Computed values

Q: What does transition-state theory on rev-vdW-DF2//r²SCAN+rVV10 give for the reaction Ta(NMe2)5 → C10H29N5Ta* + H* (by C-H scission; Ta(NMe2)5 = pentakis(dimethylamido)tantalum) at a full inhibitor layer of acetic acid (bound by AcOH → C2H3O2* + ½ H2; 7.6 per nm²), less one molecule per cell, on pristine Ru(0001) (lateral cell area 1.57 nm², under 10 Pa of gas) (remark: not checked against measurements; with estimated vibrations)?
A: The Arrhenius activation energy E_a with the adsorbed state as initial state, T = 250 °C is 1.95 eV, the log10 k_fwd (k_fwd in s⁻¹, adsorbed reactant) at 250 °C is -9.2 and the log10 of the reaction probability per impingement at T = 250 °C is -24.9.

Task: estimate the DFT-HSE06 result for C_O accompanied by added H near the interface of an a-SiO2 layer on a-InGaZnO4 (model #2) (within non-crystalline SiO2, 1.7 Å from interface no. 1) (remark: one site in one model; not checked against measurements).
Answer: H binding energy at fixed charge state q = +1 (free-atom reference, positive = bound) 4.05 eV, H binding energy at fixed charge state q = 0 (free-atom reference, positive = bound) 4.58 eV, E_bind of H (isolated-atom reference, positive = stable against loss of the atom), E_F at mid-gap of amorphous InGaZnO4 3.54 eV and binding energy with respect to atomic H (positive = exothermic binding) at E_F = E_C of amorphous InGaZnO4 4.05 eV

Q: What does HSE06 (partly with r²SCAN force constants) + T-matrix and Boltzmann transport give for the point defect B_i in α-germanium (defects of charge +1 at 1 × 10²⁰ cm⁻³, no scattering by free electrons or holes) (remark: the same calculation in r2SCAN missed its lab check on dopants that give free carriers; from a small supercell, whose images affect the defect strongly)?
A: The average phonon-defect scattering rate at 0.5 THz due to force-constant changes only is 0.0047 ns⁻¹, the average phonon-defect scattering rate at 1 THz due to force-constant changes only is 0.12 ns⁻¹, the average phonon-defect scattering rate at 1.5 THz due to force-constant changes only is 1.4 ns⁻¹, the average phonon-defect scattering rate at 2 THz due to force-constant changes only is 35 ns⁻¹, the average phonon-defect scattering rate at 3 THz due to force-constant changes only is 100 ns⁻¹ and the average phonon-defect scattering rate at 4 THz due to force-constant changes only is 93 ns⁻¹.

Q: What does ωB97M(2)//PBE0-D3(BJ) give for the gas-phase reaction CoCl2(NCMe) → CoCl2 + MeCN (NCMe: acetonitrile) (remark: this method missed its lab check)?
A: The bond dissociation energy at 298 K (as an enthalpy) is 79.1 kJ mol⁻¹.

Q: What does CCSD(T)//ωB97X-D3(BJ) give for the gas-phase dissociative electron attachment e⁻ + 4-NCC6H4NH2 → C6H6N⁻ (SMILES Nc1cc[c]cc1) + CN (parent molecule: 4-aminobenzonitrile) (remark: not checked against measurements)?
A: The thermochemical threshold at 0 K is 4.81 eV.

Q: What does scalar-relativistic ωB97M-V give for an isolated system of one neutral lithium atom and one neutral chlorine atom (lowest-lying state found, unrestricted orbitals) (remark: unlike r2SCAN's)?
A: The number of excess majority-spin electrons at a distance of 0.1 Å is 0.00.

Task: estimate the DFT-r2SCAN result for the point defect Mg_Al in theta-aluminum(III) oxide (C2/m, #12) (most stable geometry for each charge state) (remark: not checked against measurements).
Answer: minimum eigenvalue of the elastic dipole tensor P(q = -1), electron chemical potential at the VBM (positive for a defect that expands the host) 5.8 eV, second-largest principal value of the elastic dipole tensor P_ij at q = -1 with the Fermi level at the valence band edge (positive sign for expansion) 6.1 eV and largest principal value of the elastic dipole tensor in charge state -1 with the Fermi level at the VBM (positive for lattice expansion) 8.3 eV

Q: What does HSE06 on r²SCAN geometries give for a Ga atom (neighbours O at 1.86, 1.91, 1.93 and 2.16 Å; nearest metal Ga at 2.96 Å; 1.78 Å from the defect) with the most spin in its sphere at an O vacancy (charge +1; the missing O was bonded to 1 In, 2 Ga and 1 Zn; nearest metals Ga at 1.8 Å, Ga at 2.3 Å, In at 2.3 Å, Zn at 2.8 Å and Ga at 3.4 Å) in amorphous In-Ga-Zn-O (In:Ga:Zn = 2:3:1) (remark: a learned potential made the glass; this form is never the stable one in HSE06)?
A: The l = 0 component of the spin population in the atom's PAW augmentation sphere is 0.085 electrons, the p component of the local spin magnetization in the PAW sphere is 0.094 electrons and the d contribution to the atomic spin moment inside the PAW sphere is 0.011 electrons.

Task: estimate the DFT-r2SCAN result for a Ga atom (bonded to 4 O; 3.00 Å from the defect) at interstitial H (charge -1; as H on metal; nearest metals Zn at 1.6 Å, Zn at 1.8 Å, Ga at 3.0 Å, Zn at 3.4 Å and Zn at 3.4 Å) in a-InGaZnO4 (cooling rate 3 K/ps) (remark: such values missed their lab check; a learned potential made the glass; usually not the lowest form at this charge; includes a lasting rearrangement of the glass).
Answer: ⁷¹Ga NMR quadrupolar coupling parameter C_Q -19.4 MHz and EFG asymmetry parameter η 0.65

Q: What does DFT-HSE06 give for an O vacancy holding two H in amorphous In-Ga oxide (In:Ga = 1:1) (remark: a learned potential made the glass; not checked against measurements; the RPA puts such levels lower in energy)?
A: The standard deviation of the (+2/0) charge transition level over sites is 0.21 eV and the σ of ε(+2/0) over sites, after any downhill hop at each charge is 0.25 eV.

Q: What does harmonic transition-state theory on r²SCAN+rVV10//rev-vdW-DF2 give for the reaction BH2N(CH3)2* → N(CH3)2* + BH2* on W(110) (remark: the same calculation in rev-vdW-DF2 missed its lab check on barriers; the barrier may be too low, as DFT didn't follow the whole path)?
A: The log₁₀ of the forward rate constant k_f (s⁻¹) at 200 °C is 2.3, the log₁₀ of the forward rate constant k_f (s⁻¹) at 300 °C is 4.4, the log₁₀ of the forward rate constant k_f (s⁻¹) at 400 °C is 5.9, the log₁₀(k_−1/s⁻¹), reverse step, per site with θ = 1 for each reacting adsorbate, T = 300 °C is 4.6 and the log10 γ at 300 °C, γ = reaction probability per gas-surface collision is 0.0.

Q: What does r²SCAN with half a core hole give for an O atom (of a hydroxyl; neighbours Zn at 2.08 Å (which has 4 O), Zn at 2.08 Å (4 O), Zn at 2.23 Å (4 O); H at 0.971 Å; 0.97 Å from the defect) at interstitial H (charge +1; as a hydroxyl; nearest metals Zn at 2.5 Å, Zn at 2.6 Å, Zn at 2.6 Å, Zn at 2.7 Å and Zn at 2.7 Å) in amorphous ternary oxide containing indium and zinc in a mole ratio of 1 to 1 (spectral broadening 1 eV, measured ZnO peak used as the energy calibration standard) (remark: not checked against measurements; a learned potential made the glass; the structure isn't a minimum in HSE06; includes a lasting rearrangement of the glass)?
A: The O K-edge absorption intensity at the top of peak 1 of 3 (as a cross section) is 1.21 Mb, the O K-edge XANES peak height (absolute cross section, 2nd of 3 peaks) is 1.25 Mb and the O K-edge XAS peak height (absolute cross section, 3rd of 3 peaks) is 0.71 Mb.